* Sr2SeBr2, S substituting for Br in a sheet, 1 in 14: HSE06 energy of substitution 2.71 eV
* Cd2ZnSe3 [P31m, trigonal], Te replacing Se (next to 3 Cd and 1 Zn), 1 in every 18 substituted: r2SCAN+D3(BJ)-ATM energy of substitution 0.69 eV
* ScPdGe [P31m, trigonal], Pb replacing Ge (next to 6 Pd and 3 Sc), 1 in every 9 substituted: r2SCAN energy of substitution 1.16 eV
* In3Ga5Se4S4 [P3m1, trigonal], Bi replacing Se (site 4 of 4), 1 in every 12 substituted: PET-OMAD-S+D3(BJ) (machine-learned potential) energy of substitution 2.04 eV